Simulation summary

| Crystal | Case | Theory | Remark | Quadrupole coupling C_Q of ¹¹⁵In [MHz] |
|---|---|---|---|---|
| amorphous InGaZnO4 of low density (5.24 g/cm³) | In atom (bonded to 5 O; 2.62 Å from the defect) at an O vacancy holding two H (charge 0; as two H on metals; the missing O was bonded to 2 Ga and 1 Zn; nearest metals Ga at 1.9 Å, Zn at 2.1 Å, Ga at 2.2 Å, In at 3.4 Å and Ga at 3.7 Å) | HSE06 on r2SCAN geometries | such values missed their lab check, which had only other elements; a learned potential made the glass | -215 |